Sr2MgPtO6 (R-3) | hybrid DFT (HSE06) | calculated band gap 0.44 eV
NbWMo2 (F-43m) | DFT (r2SCAN) | calculated band gap 0.00 eV